Calculated properties

At the DFT-LDA level, Cs4BeBi2 (space group R-3m, rhombohedral) shows a formation energy of -0.34 eV atom⁻¹.

At the DFT-LDA level, ZrGaSe (space group P4/nmm) shows a formation energy of -1.05 eV atom⁻¹.